one-shot HSE06 on r2SCAN+rVV10 orbitals and geometries predicts that a cubic ZrO2 (111) slab model (space group P-43m, 5 cation layers, no substrate) (with 2 × (O replaced by NH) on each face per 45 Å² cell) (remark: not checked against measurements; the film left that phase as it relaxed, and what it became depends on the search; the bare film was held to its symmetry) has an E_sub per O replaced by NH (referenced to the clean slab, NH3 consumed, H2O formed, negative if favored) of 0.903 eV. r2SCAN+rVV10 gives a free-standing (110) film of 4 cation layers cut from tetragonal (P42/nmc) HfO2 (indexed on a 3.6 × 3.6 × 5.2 Å cell, with 2 × (O replaced by 2 F) on each face per 26 Å² cell) (remark: not checked against measurements; the film left that phase as it relaxed, and what it became depends on the search; the bare film was held to its symmetry) a total-energy change per oxygen atom of the bare film replaced by 2 F, with uptake of HF and release of H2O (exothermic if negative) of -3.351 eV. r2SCAN+rVV10 gives a slab model of the orthorhombic Pca21 Hf0.5Zr0.5O2 (011) surface (free-standing, 8 cation layers) (polar axis c, Hf and Zr in alternate planes, with 1 HCl taken up on each face per 37 Å² cell) (remark: not checked against measurements; includes the effect of the field from its faces' net charge; it may have no barrier to the lower form; rough, as the bare film leaves this phase; only metastable) an adsorption energy per HCl relative to the bare film (negative if favorable) of -1.470 eV.